DFT results

BaSr2In [P4mm, tetragonal] by HISS+SOC → density of states within about 0.4 eV of the Fermi level 0.733 states/eV per atom
ordered MgHfPt2Sb0.5As1.5 [C2, monoclinic] by PBEsol → volume 19.4 Å³/atom
AgRhF5 [C2/c, monoclinic], neutral fluorine vacancy (VF) (site 2 of 3), 28-atom cell, chemical potentials of the pure elements by r²SCAN+rVV10 (remark: doubtful: it includes the strain energy of another functional's geometry) → formation energy 2.93 eV
GaS [R-3m], Ti substituting for Ga, 25% Ti by r²SCAN+D3(BJ) → mean distance from the doped site to its 4 nearest neighbours 2.526 Å, change in volume per atom -6.163 %
In3Al2P5 [Cm], neutral Al vacancy (site 1 of 2), 30-atom cell, from the pure elements by r2SCAN → formation energy 4.65 eV
CaAuP [P63/mmc, hexagonal], silicon-on-phosphorus substitution (SiP), on 1 of 8 sublattice sites by PBEsol → substitution energy 0.58 eV
Li4AgCu [Amm2, orthorhombic] by AM05 → density of states within about 0.4 eV of the Fermi level 0.346 states/eV per atom
ZrTi2SnSe8 [P2/m], sheet, 1 layer by HSE06+D3(BJ) → ionization potential 6.05 eV
La3AgSiSe7 [P63, hexagonal], sulfur-on-selenium substitution (SSe) (site 1 of 3), on 1 of 28 sublattice sites by SevenNet-l3i5 (machine-learned potential) → substitution energy -0.23 eV
zinc-blende CdTe [F-43m], Mo substituting for Cd, 1 in 16 by TASK (remark: doubtful: a missing or small moment may come from starting with too little spin, or none) → net spin moment of the cell 0.007 μB, largest spin moment on one atom 0.000 μB
Ag2ZnSiS2Te2 [Fmm2] by PBEsol → volume 24.4 Å³/atom
Co2AuSe4 [I41/amd], neutral Au vacancy, 28-atom cell, from the pure elements by r2SCAN → formation energy 0.44 eV
(100) Lu2Au2In surface [P4/mbm, tetragonal], t_film = 7.7 Å by rMS-RPBEl (remark: doubtful: it includes the strain energy of another functional's geometry) → surface energy 1.32 J/m2
ordered InP0.4As0.4Sb0.2 [Cm, monoclinic], magnesium-on-indium substitution (MgIn) (next to 2 As and 2 P), on 1 of 15 sublattice sites by HSE06 → substitution energy 0.05 eV
(001) Nb6WMo5 surface [Immm, orthorhombic], t_film = 13.6 Å by r2SCAN → work function 4.54 eV
Rb2MnSe2 [Ibam, orthorhombic], copper-on-manganese substitution (CuMn), on 1 of 6 sublattice sites by BEEF-vdW (remark: not the ground state) → calculated widest gap near the Fermi level 1.143 eV, calculated gap between filled and empty levels 0.000 eV
Sr2AgGa [Amm2, orthorhombic] by PBEsol → formation energy -0.31 eV/atom
ordered Na0.5Li0.5HS [C2, monoclinic], neutral antisite lithium on the sodium sublattice (LiNa), 24-atom cell, chemical potentials of the pure elements by r²SCAN+D4 (remark: doubtful: it includes the strain energy of another functional's geometry) → formation energy -0.02 eV
ordered Ga0.75Al0.25As [P3m1, trigonal], bismuth-on-arsenic substitution (BiAs) (site 1 of 4), on 1 of 16 sublattice sites by PET-OMat-S+D3(BJ) (machine-learned potential) → substitution energy 1.27 eV
MgZr3C2 [P63/mmc, hexagonal], neutral zirconium self-interstitial (Zr_{i}), 36-atom cell, chemical potentials of the pure elements by optPBE-vdW (remark: doubtful: it includes the strain energy of another functional's geometry) → formation energy 0.72 eV
ordered Cs0.5K1.5TeCl4I2 [P-4m2, tetragonal] by RS-DDH → median energy of the optical transitions 7.034 eV
Hf3Zr4N7 [R3, rhombohedral], chlorine-on-nitrogen substitution (ClN) (site 2 of 3), on 1 of 14 sublattice sites by r2SCAN (remark: doubtful) → substitution energy 4.34 eV
YPt4GaAl2 [R-3m], neutral Ga vacancy, 32-atom cell, from the pure elements by rev-vdW-DF2 (remark: doubtful: it includes the strain energy of another functional's geometry) → formation energy 1.18 eV
GeRhTe3 [R-3] by rVV10 (remark: doubtful: it relaxed to a cell whose proportions differ from the given one's by over 8%) → elastic constant C33 30.49 GPa, elastic constant C44 10.11 GPa, Poisson's ratio (Hill average) 0.309